Simulation summary

* NdLuO3 (Pnma): r²SCAN, of the electrons alone, at long wavelengths birefringence 0.071, refractive index 2.072
* Al2HfO5 (Cmcm): r²SCAN, of the electrons alone, at long wavelengths birefringence 0.072, refractive index 1.827